Computed values

| crystal | space group | system | theory | κph ∥ a [W/(m·K)] | κL along b [W/(m·K)] | phonon thermal conductivity parallel to c [W/(m·K)] |
|---|---|---|---|---|---|---|
| magnesium aluminum tantalum nitride (Mg2AlTaN4) | Pmn2_1 | at 600 K | r²SCAN | 22 | 18 | 21 |